Calculated properties

Q: What does HISS give for the (001) surface of Mn6Co5Ni (space group Immm) (18.0 Å film) (remark: doubtful: the cells may be in different spin or electronic states, so their differences needn't come from the stated change)?
A: The near-Fermi-level density of states (DOS, window half-width ≈ 0.2 eV) is 0.168 states/eV per atom, the spin polarization P close to the Fermi level is 25.37 % and the maximum spin magnetic moment on a single atom is 4.059 μB.

Q: What does r²SCAN+D3(BJ) give for a 2D sheet of Ti<sub>2</sub>PdS<sub>6</sub> (space group P-1, #2) (1-layer slab)?
A: The CBM depth below vacuum is 5.30 eV.